{"formula": "SiCl₂N(CH₃)₂* → SiClN(CH₃)₂* + Cl* on the Si-terminated tetragonal WSi₂(112) surface", "xc": "rev-vdW-DF2", "d(Si–Cl) at the transition state for the bond being cleaved [Å]": 2.40, "magnitude of the imaginary frequency at the transition state in the rigid-slab approximation [cm^-1]": 56, "q_Bader(ads) at the TS [e]": -0.59, "ZPE correction to Ea,fwd [eV]": -0.03}
{"formula": "dissociation of adsorbed SiH₃Cl into adsorbed SiH₃ and Cl on the Ni/Si-terminated NiSi(111) surface", "xc": "rev-vdW-DF2", "remark": "a lower path, on which other bonds change too, may exist", "d(Si–Cl) at the transition state for the bond being cleaved [Å]": 2.31, "magnitude of the imaginary frequency at the transition state in the rigid-slab approximation [cm^-1]": 268, "q_Bader(ads) at the TS [e]": -0.18, "ZPE correction to Ea,fwd [eV]": -0.02}
{"formula": "SiH₂Cl* ⟶ SiH₂* + Cl* at the Ni-terminated (100) facet of δ-phase Ni₂Si (lattice constants b < a < c)", "xc": "rev-vdW-DF2", "d(Si–Cl) at the transition state for the bond being cleaved [Å]": 2.62, "magnitude of the imaginary frequency at the transition state in the rigid-slab approximation [cm^-1]": 91, "q_Bader(ads) at the TS [e]": -0.02, "ZPE correction to Ea,fwd [eV]": -0.01}
{"formula": "reaction SiCl* → Cl* + Si* on Si-terminated C49-TiSi2(021) (axes a < c < b)", "xc": "rev-vdW-DF2", "d(Si–Cl) at the transition state for the bond being cleaved [Å]": 2.57, "magnitude of the imaginary frequency at the transition state in the rigid-slab approximation [cm^-1]": 99, "q_Bader(ads) at the TS [e]": -0.65, "ZPE correction to Ea,fwd [eV]": -0.02}
{"formula": "Cl-elimination step SiCl₃N(C(CH₃)(NCH₃))(CH₃)(ad) → SiCl₂N(C(CH₃)(NCH₃))(CH₃)(ad) + Cl(ad) on the Co/Si termination of CoSi(100)", "xc": "rev-vdW-DF2", "remark": "DFT didn't follow the whole path", "d(Si–Cl) at the transition state for the bond being cleaved [Å]": 2.14, "magnitude of the imaginary frequency at the transition state in the rigid-slab approximation [cm^-1]": 110, "q_Bader(ads) at the TS [e]": -0.16, "ZPE correction to Ea,fwd [eV]": -0.02}
{"formula": "the reaction SiClCH3* → SiCH3* + Cl* on Si-terminated ZrSi2(021) (axes c < a < b)", "xc": "rev-vdW-DF2", "d(Si–Cl) at the transition state for the bond being cleaved [Å]": 2.66, "magnitude of the imaginary frequency at the transition state in the rigid-slab approximation [cm^-1]": 132, "q_Bader(ads) at the TS [e]": -0.55, "ZPE correction to Ea,fwd [eV]": -0.02}
{"formula": "elementary step SiClCH₂CHCH₂* → SiCH₂CHCH₂* + Cl* on the Si-terminated (011) surface of IrSi (axes b < a < c)", "xc": "rev-vdW-DF2", "remark": "the saddle has no imaginary mode on a rigid slab", "d(Si–Cl) at the transition state for the bond being cleaved [Å]": 2.52, "q_Bader(ads) at the TS [e]": -0.27, "ZPE correction to Ea,fwd [eV]": -0.01}
{"formula": "Cl atom transfer from adsorbed SiH₂Cl to the Si-terminated NbSi₂(101̄2) surface, leaving SiH₂*", "xc": "rev-vdW-DF2", "d(Si–Cl) at the transition state for the bond being cleaved [Å]": 2.25, "magnitude of the imaginary frequency at the transition state in the rigid-slab approximation [cm^-1]": 27, "q_Bader(ads) at the TS [e]": -0.52, "ZPE correction to Ea,fwd [eV]": 0.02}
{"formula": "chlorine transfer to the surface (SiH₃Cl* → SiH₃* + Cl*) on tetragonal MoSi₂(112) with Si termination and an initial Si adatom density of 16.9 nm⁻²", "case": "slab area 1.24 × 10⁻¹⁴ cm² per cell", "xc": "rev-vdW-DF2", "remark": "the layer has a lower arrangement that the search missed; the surface itself rearranges; counts from the reactant's rearranged layer", "d(Si–Cl) at the transition state for the bond being cleaved [Å]": 2.30, "magnitude of the imaginary frequency at the transition state in the rigid-slab approximation [cm^-1]": 111, "q_Bader(ads) at the TS [e]": -0.26, "ZPE correction to Ea,fwd [eV]": -0.03}
{"formula": "the reaction SiClF* → SiF* + Cl* on Si-terminated TaSi2(10-12)", "xc": "rev-vdW-DF2", "remark": "the saddle is mainly another motion than the bond's breaking", "d(Si–Cl) at the transition state for the bond being cleaved [Å]": 2.15, "magnitude of the imaginary frequency at the transition state in the rigid-slab approximation [cm^-1]": 39, "q_Bader(ads) at the TS [e]": -0.26, "ZPE correction to Ea,fwd [eV]": 0.00}
{"formula": "surface reaction SiCl₃I(a) → SiCl₂I(a) + Cl(a) on the Si termination of TiSi(210) (unit cell axes b < c < a)", "xc": "rev-vdW-DF2", "remark": "DFT didn't follow the whole path", "d(Si–Cl) at the transition state for the bond being cleaved [Å]": 2.12, "magnitude of the imaginary frequency at the transition state in the rigid-slab approximation [cm^-1]": 65, "q_Bader(ads) at the TS [e]": -0.23, "ZPE correction to Ea,fwd [eV]": -0.02}
{"formula": "reaction SiH₃Cl* → SiH₃* + Cl* on Ru/Si-terminated CsCl-type RuSi(110)", "xc": "rev-vdW-DF2", "remark": "the saddle has no imaginary mode on a rigid slab; it probably has a faster way to split", "d(Si–Cl) at the transition state for the bond being cleaved [Å]": 2.86, "q_Bader(ads) at the TS [e]": -0.21, "ZPE correction to Ea,fwd [eV]": -0.06}
{"formula": "SiCl(CH₃)₂(ads) → Si(CH₃)₂(ads) + Cl(ads) on the Ru(0001) surface", "xc": "rev-vdW-DF2", "d(Si–Cl) at the transition state for the bond being cleaved [Å]": 2.58, "magnitude of the imaginary frequency at the transition state in the rigid-slab approximation [cm^-1]": 68, "q_Bader(ads) at the TS [e]": 0.03, "ZPE correction to Ea,fwd [eV]": -0.03}
{"formula": "elementary step SiHCl₃* → SiHCl₂* + Cl* on the Si-terminated (011) surface of PtSi (axes b < a < c)", "xc": "rev-vdW-DF2", "remark": "the saddle is mainly another motion than the bond's breaking", "d(Si–Cl) at the transition state for the bond being cleaved [Å]": 2.13, "magnitude of the imaginary frequency at the transition state in the rigid-slab approximation [cm^-1]": 92, "q_Bader(ads) at the TS [e]": -0.26, "ZPE correction to Ea,fwd [eV]": -0.02}
{"formula": "SiCl₄(ads) → SiCl₃(ads) + Cl(ads) on the Rh(211) surface", "xc": "rev-vdW-DF2", "remark": "the saddle is mainly another motion than the bond's breaking; further bonds break past the saddle", "d(Si–Cl) at the transition state for the bond being cleaved [Å]": 2.09, "magnitude of the imaginary frequency at the transition state in the rigid-slab approximation [cm^-1]": 78, "q_Bader(ads) at the TS [e]": -0.01, "ZPE correction to Ea,fwd [eV]": -0.01}
{"formula": "Cl atom transfer from adsorbed SiCl₃N(CH₃)₂ to the Si-terminated Mo₃Si(110) surface, leaving SiCl₂N(CH₃)₂*", "xc": "rev-vdW-DF2", "d(Si–Cl) at the transition state for the bond being cleaved [Å]": 2.13, "magnitude of the imaginary frequency at the transition state in the rigid-slab approximation [cm^-1]": 69, "q_Bader(ads) at the TS [e]": -0.19, "ZPE correction to Ea,fwd [eV]": 0.00}
{"formula": "SiCl₃CH₃(ads) → SiCl₂CH₃(ads) + Cl(ads) on the Mo(110) surface", "xc": "rev-vdW-DF2", "remark": "the saddle is mainly another motion than the bond's breaking", "d(Si–Cl) at the transition state for the bond being cleaved [Å]": 2.12, "magnitude of the imaginary frequency at the transition state in the rigid-slab approximation [cm^-1]": 80, "q_Bader(ads) at the TS [e]": -0.31, "ZPE correction to Ea,fwd [eV]": -0.03}
{"formula": "Cl atom transfer from adsorbed SiCl₃I to the Si-terminated NiSi₂(111) surface, leaving SiCl₂I*", "xc": "rev-vdW-DF2", "d(Si–Cl) at the transition state for the bond being cleaved [Å]": 2.65, "magnitude of the imaginary frequency at the transition state in the rigid-slab approximation [cm^-1]": 126, "q_Bader(ads) at the TS [e]": -0.65, "ZPE correction to Ea,fwd [eV]": -0.05}
{"formula": "surface reaction SiCl* + H* → HCl* + Si* on the Si-terminated CoSi₂(111) surface", "xc": "rev-vdW-DF2", "d(Si–Cl) at the transition state for the bond being cleaved [Å]": 2.64, "forming Cl-H bond distance at the TS [Å]": 1.59, "magnitude of the imaginary frequency at the transition state in the rigid-slab approximation [cm^-1]": 800, "q_Bader(ads) at the TS [e]": 0.06, "ZPE correction to Ea,fwd [eV]": -0.12}
{"formula": "SiCl₄(ads) → SiCl₃(ads) + Cl(ads) on the Ir(111) surface", "xc": "rev-vdW-DF2", "remark": "the saddle is mainly another motion than the bond's breaking", "d(Si–Cl) at the transition state for the bond being cleaved [Å]": 2.06, "magnitude of the imaginary frequency at the transition state in the rigid-slab approximation [cm^-1]": 121, "q_Bader(ads) at the TS [e]": -0.02, "ZPE correction to Ea,fwd [eV]": -0.02}
{"formula": "SiCl* dissociation to Cl* and Si* on the Cu(111) surface", "xc": "rev-vdW-DF2", "d(Si–Cl) at the transition state for the bond being cleaved [Å]": 2.64, "magnitude of the imaginary frequency at the transition state in the rigid-slab approximation [cm^-1]": 92, "q_Bader(ads) at the TS [e]": -0.09, "ZPE correction to Ea,fwd [eV]": -0.03}
{"formula": "Cl atom transfer from adsorbed SiClF₂ to the Si-terminated Mo₅Si₃(110) surface, leaving SiF₂*", "xc": "rev-vdW-DF2", "d(Si–Cl) at the transition state for the bond being cleaved [Å]": 2.59, "magnitude of the imaginary frequency at the transition state in the rigid-slab approximation [cm^-1]": 46, "q_Bader(ads) at the TS [e]": -0.60, "ZPE correction to Ea,fwd [eV]": -0.02}